Simulation summary

DFT-r2SCAN gives CuAl2 (space group I4/mcm) (C16 structure, in tension along [110], other stresses relaxed) an initial modulus of elasticity of 171 GPa.
DFT-r2SCAN predicts that titanium trialuminide (space group I4/mmm) (tI8 D0₂₂, stretched along [110] under uniaxial stress) has an initial modulus of elasticity of 282 GPa.
DFT-r2SCAN predicts that gallium(III) antimonide (space group F$\bar{4}$3m) (under uniaxial tension along [210], all other stress components relaxed) has an initial modulus of elasticity of 78 GPa.
DFT-r2SCAN gives hafnium disilicide (space group Cmcm) (C49 (axes c < a < b), relaxed uniaxial tension in the [010] direction) an initial modulus of elasticity of 161 GPa.
DFT-r2SCAN predicts that moly disilicide (space group P6$_2$22) (C40 phase, under uniaxial tensile stress along [2$\bar{1}$$\bar{1}$0]) (remark: treated as a metal, though r2SCAN gives it a small gap) has an initial modulus of elasticity of 402 GPa.
DFT-r2SCAN predicts that InN (space group P63mc) (wurtzite structure, in tension along [10-10], other stresses relaxed) has an initial modulus of elasticity of 158 GPa.